DFT results

Calculations on NbNi3 in P21/m, No. 11 with DFT-r2SCAN yield a density of 9.27 g/cc, an energy relative to the most stable decomposition products of -75 meV/atom, a cohesion energy of 5.38 eV/atom and a DOS at EF of 0.51 per eV per atom.

With DFT-HSE06, we obtain for ScTi4N5 in Immm, No. 71 a calculated energy gap of 0.00 eV.

Calculations on MoGa6Al7Sb6As7N in R3 with DFT-HSE06 yield a calculated lowest direct bandgap of 0.79 eV.

Calculations on Ca7Cd4Sb4Te5 in R-3m, No. 166 with r2SCAN+rVV10 yield a mean atomic volume of 30.3 Å³/atom.

Calculations on Nb2In5 in P4/mbm, No. 127 with DFT-r2SCAN yield a mean atomic volume of 21.7 Å³/atom.

Calculations on NiTi(PO4)2 in C2/m, No. 12 with r2SCAN+U yield a density of 3.80 g/cc and an energy relative to the most stable decomposition products of 30 meV/atom.

Calculations on LaBiAl2O6 in Imm2, No. 44 with DFT-HSE06 yield a calculated lowest direct bandgap of 5.01 eV, a density of 7.56 g/cc and an energy relative to the most stable decomposition products of 45 meV/atom.

Calculations on WTeSe in R3m with r2SCAN+rVV10 yield a magnetization M of 0.00 μB per atom.